First-principles data

Q: What does r2SCAN+rVV10 give for orthorhombic AuTiTe5 (No. 63)?
A: The ratio of the largest to the intermediate principal plasma frequency is 1.7.

Q: What does derived from a sum over the Fermi surface (r2SCAN on LDA's structure, without spin-orbit coupling) give for orthorhombic Na3NiGe3 (No. 63)?
A: The ratio of the largest to the intermediate principal plasma frequency is 4.4.

Task: estimate the r2SCAN+rVV10 result for K2RhC2 (P-3m1).
Answer: ratio of the largest to the intermediate principal plasma frequency 23.5

Task: estimate the r2SCAN+rVV10 result for monoclinic PdTa2S6 (No. 12).
Answer: ratio of the largest to the intermediate principal plasma frequency 2.9